r2SCAN meta-GGA gives a B interstitial defect in zinc-blende Ge0.5Si0.5 [F-43m] (ordered structure, +1 charge state) a distance from B to Si (the nearest Si) of 2.02 Å, a stretching force constant between B and Si (the nearest Si) of 8.8 eV/Å², a distance from B to Ge (the nearest Ge) of 2.15 Å, a stretching force constant between B and Ge (the nearest Ge) of 5.9 eV/Å², a distance from B to Ge (the 2nd to 4th nearest Ge) of 2.34 Å and a stretching force constant between B and Ge (the 2nd to 4th nearest Ge) of 1.8 eV/Å².
DFT (PBEsol) predicts that B at the C position in 4H-SiC (4H phase, carbon k position, net charge -1 on the defect) has a distance from B to Si (the 4 nearest Si) of 1.91 Å and a stretching force constant between B and Si (the 4 nearest Si) of 13.7 eV/Å².